Simulation summary

According to PBEsol, the (100) surface of NaLi2CrO4 (I-42m) (7.5 Å film) has a work function φ of 4.2 eV. At the BEEF-vdW level, a 2D form of NbW₂S₄Te₂ (Cm) (layer count 1) shows a work function φ of 5.6 eV. At the LDA level, a neutral Ti vacancy in a sheet of ZrTi3Se8 (36-atom cell) shows a work function φ of 6.0 eV. At the PBEsol level, the (001) surface of BaAuGa2 (Cmcm) (3.6 Å film) shows a work function φ of 3.6 eV. According to HSE06, a (112̄0)-oriented CoNi₅ surface (P6̄m2) (slab thickness = 7.3 Å) (remark: doubtful: the run may have ended in a false, metastable or unconverged electronic or spin state) has a work function φ of 4.2 eV. At the PBEsol level, a (112̄0)-oriented AuCu₂Sn₃ surface (R3̄) (slab thickness = 7.3 Å) shows a work function φ of 4.3 eV. According to PBEsol, the (001) surface of Y3Se2S2 (C2/m) (13.6 Å film) has a work function φ of 4.0 eV. At the r2SCAN+rVV10 level, a (311)-oriented L12 TiCo₃ surface (slab thickness = 5.3 Å) (remark: doubtful) shows a work function φ of 4.2 eV. According to HSE06, a thin (110)-oriented layer of Zr₅In₃ (film thickness ca. 8 Å, Miller indices {101} referred to the underlying tetragonal lattice) has a work function φ of 4.2 eV. According to r²SCAN, a (101̄0)-oriented Pd₅Zn surface (P6̄2m) (slab thickness = 8.2 Å) has a work function φ of 4.6 eV. At the OFR2 level, a (100)-oriented AuSnAs surface (C2) (slab thickness = 13.3 Å) shows a work function φ of 4.8 eV. At the AM05 level, a (112̄0)-oriented Pd₂NiAu surface (R3̄m) (slab thickness = 8.3 Å) shows a work function φ of 4.6 eV. At the mBEEF level, a (110)-oriented Cr₃Si₄ surface (I4/mmm) (slab thickness = 6.4 Å) shows a work function φ of 4.5 eV. According to MS0, a 2D form of TaMoS₃Se (Pmc2₁) (layer count 1) (remark: doubtful) has a work function φ of 6.1 eV. At the LDA level, a (112̄0)-oriented Ba₂NiCu surface (R3m) (slab thickness = 8.6 Å) shows a work function φ of 1.6 eV. At the r2SCAN+D3(BJ) level, a 2D form of HfNbSnS₆ (P312) (2-layer) shows a work function φ of 5.8 eV. According to r²SCAN, a (100)-oriented SrAuZn₂Sn surface (I4mm) (slab thickness = 8.9 Å) has a work function φ of 3.3 eV. At the HSE06 level, a (110)-oriented TiRu₂Si surface (Fm3̄m) (slab thickness = 6.3 Å) shows a work function φ of 4.4 eV. At the LDA level, the (11-20) surface of Hf3TiBi2P2 (P3m1) (9.4 Å film) shows a work function φ of 4.2 eV. At the r²SCAN level, neutral antisite In on the Si sublattice in a sheet of InSiTe₃ (periodic cell with 30 atoms) shows a work function φ of 5.5 eV. According to r²SCAN, the (100) surface of Ba2Cu4Zn5 (C2/m) (15.3 Å film) has a work function φ of 2.4 eV. At the r²SCAN level, a (001)-oriented In₂AlSb₃ surface (Pmmn) (slab thickness = 10.5 Å) shows a work function φ of 4.3 eV. At the BEEF-vdW level, the (100) surface of YRu2Ge2 (I4/mmm) (4.2 Å film) shows a work function φ of 4.6 eV. At the HISS level, the (11-20) surface of Sc4PtCu2Al (R-3m) (11.5 Å film) shows a work function φ of 3.7 eV.